Computed values

We ran PBE0 on perovskite KVF3 (space group Pm-3m) and found that its calculated band gap is 4.5 eV.

We ran PBE on LiPdPtAs (space group P4/nmm) and found that its calculated band gap is 0.0 eV.

We ran r2SCAN on LaYOs4B4 (space group F222) and found that its shear modulus is 63 GPa and its Young's modulus is 172 GPa.

When AlSiCN (space group P3m1) is calculated with HSE06, the magnetic moment is 0.0 μB/atom.

We ran r2SCAN on KNaMgO2 (space group C2/c) and found that its formation energy is -1.9 eV/atom.

We ran r2SCAN on Rb3NaAu4 (space group I-4m2) and found that its magnetic moment is 0.0 μB/atom.

We ran r2SCAN+U on Sr2Co2O5 (space group Pmmm) and found that its lead of parallel spins over the best other order is -296.6 meV per magnetic atom.

When Ag2Co2SnSe5 (space group C2) is calculated with a study of an altermagnet's splitting in HSE06 (with r2SCAN's k-mesh correction), the mean altermagnetic splitting in HSE06 is 0.069 eV.

When NaZnP (space group F-43m) is calculated with HSE06, the calculated band gap is 1.4 eV.

When Bi2ZnTiO6 (space group I4mm) is calculated with r2SCAN+rVV10, the density is 7.94 g/cm³, the energy above competing phases is 49 meV/atom and the cohesive energy is 4.86 eV/atom.

We ran the Bethe-Salpeter equation (on r2SCAN's bands) on Cs2AgIBr2 (space group Pnma) and found that its binding energy of the lowest singlet exciton by the Bethe-Salpeter equation is 0.789 eV.

We ran HSE06 on NaSrP (space group P-62m) and found that its calculated band gap is 2.0 eV.

We ran r2SCAN+U on CoVO(AsO4) (space group C2/c) and found that its formation energy is -1.8 eV/atom.

When EuSiO3 (space group Pm-3m) is calculated with r2SCAN, the calculated band gap is 0.0 eV.

When CaF2 (space group Fm-3m) is calculated with r2SCAN, the density is 3.22 g/cm³ and the cohesive energy is 5.53 eV/atom. In the lab, CaF2 (Fm-3m) shows a density of 3.19 g/cm³ (single crystal) and a cohesive energy of 370.6 kcal/mol.

We ran r2SCAN on Na2Gd2HgO5 (space group P21/m) and found that its formation energy is -2.4 eV/atom.